DFT-r2SCAN gives the (100) surface plane of PbCd4Te5 [Imm2] (4.6 Å slab) an ionization energy of 5.68 eV.
vdW-DF3-opt2 predicts that the (10-11) surface plane of SrOs2O6 [P-31m] (6.8 Å slab) has an ionization energy of 4.25 eV.
TM predicts that a V_S× center (site 1 of 3) in a sheet of Hf2PtS3Se3 (27-atom supercell) has an ionization energy of 5.79 eV.
HSEsol predicts that the (010) surface plane of CsRb2LaF6 [C2/m] (7.0 Å slab) has an ionization energy of 7.90 eV.
DFT-r2SCAN predicts that a Cd_Ga center (site 4 of 6) in a sheet of Ga3SeS2 (on 1 of 18 sublattice sites) has an ionization energy of 6.05 eV.
HISS predicts that the (11-20) surface plane of GaAl3As3Sb [P3m1] (8.2 Å slab) has an ionization energy of 5.82 eV.
rev-vdW-DF2 predicts that the (110) surface plane of Sr2GeN2 [Cmce] (9.7 Å slab) has an ionization energy of 2.84 eV.
DFT-r2SCAN gives the (100) surface plane of AgCuIn2Se4 [I-42m] (5.9 Å slab) an ionization energy of 5.58 eV.
GAM gives the (110) surface plane of Fr2KAlCl6 [Fm-3m] (15.0 Å slab) an ionization energy of 6.24 eV.
DFT-PBEsol gives the (010) surface plane of Sr3Cd2P4 [C2/m] (6.4 Å slab) (remark: doubtful: the cells may differ in a second way, such as a distortion that only some of them made, so their differences needn't come from the stated change) an ionization energy of 3.34 eV.
HISS gives a V_F× center in a sheet of copper trifluoride (32-atom supercell) (remark: doubtful) an ionization energy of 10.57 eV.
DFT-r2SCAN predicts that the (010) surface plane of In2Ga2BAs5 [Cm] (7.9 Å slab) has an ionization energy of 5.12 eV.
DFT-HSE06 gives the (100) surface of Hg3Zn2Te5 [C2] (20.0 Å film) an ionization energy of 5.72 eV.
HISS gives the (110) surface plane of Rb2ReBr6 [Fm-3m] (11.1 Å slab) (remark: not the ground state) an ionization energy of 7.39 eV.
DFT-HSE06 predicts that the (100) surface plane of α-yttrium sulfofluoride (14.9 Å slab) has an ionization energy of 6.18 eV.
r2SCAN+D3(BJ) predicts that a nanosheet of WSTe [R3m] (number of layers: 2) (remark: doubtful) has an ionization energy of 3.62 eV.
DFT-PBEsol gives the (001) surface plane of CsClF2 [Pnnm] (9.7 Å slab) an ionization energy of 6.46 eV.
TM gives a nanosheet of WMoSe2Te2 an ionization energy of 4.98 eV.
DFT-r2SCAN gives the (101) surface of CuAlSe2 [P42/m] (4.2 Å film) an ionization energy of 5.37 eV.
DFT (LDA) gives the (100) surface plane of Na4InBr5 [I4/m] (4.8 Å slab) an ionization energy of 4.98 eV.
BLYP+D3 predicts that the (10-10) surface plane of CdZn2S3 [P31m] (5.8 Å slab) has an ionization energy of 5.56 eV.
DFT-PBEsol predicts that the (010) surface plane of KNaTl2O2 [Cm] (3.5 Å slab) has an ionization energy of 3.38 eV.
DFT-HSE06 predicts that the (11-20) surface of In3Al2N4As [R3m] (5.3 Å film) has an ionization energy of 5.32 eV.
HISS+SOC gives a nanosheet of YHBrI [P-3m1] (number of layers: 2) an ionization energy of 6.82 eV.
DFT-PBEsol predicts that the (11-20) surface plane of MgHg3SeTe3 [R3m] (11.3 Å slab) has an ionization energy of 5.15 eV.
DFT-r2SCAN gives the (010) surface plane of MgHg2SSe2 [Cmc21] (3.6 Å slab) an ionization energy of 5.78 eV.
DFT-PBEsol predicts that the (110) surface plane of zinc-blende aluminium arsenide [F-43m] (8.0 Å slab) has an ionization energy of 5.40 eV. When AlAs (F-43m) is measured, the ionisation energy is 6 eV.
SOGGA predicts that the (010) surface plane of In2Al3P3As2 [Cm] (6.1 Å slab) has an ionization energy of 5.35 eV.
v2-sregTM gives the (11-20) surface plane of lanthanum platinum bismuthide [P63mc] (9.4 Å slab) an ionization energy of 3.95 eV.
r2SCAN+D3(BJ) predicts that the (110) surface of Rb2NaRhF6 [Fm-3m] (12.0 Å film) has an ionization energy of 5.41 eV.
DFT-HSE06 predicts that the (010) surface plane of R-niobia (7.6 Å slab) has an ionization energy of 7.57 eV. As measured, Nb2O5 (phase not stated) has an ionisation energy of 7.79 eV.
r2SCAN+D3(BJ)-ATM+SOC gives the (001) surface plane of SrAgTaS4 [P21/m] (7.7 Å slab) an ionization energy of 5.28 eV.